First-principles data

Compound  Space group  Case  Theory  Li–Ge bond length at the defect (64-site supercell, single k-point) [Å]
diamond cubic Si  #227  Ge_{Si}-Liᵢ associate, +1 charge state, C_3v configuration  PBEsol at r²SCAN's lattice  2.439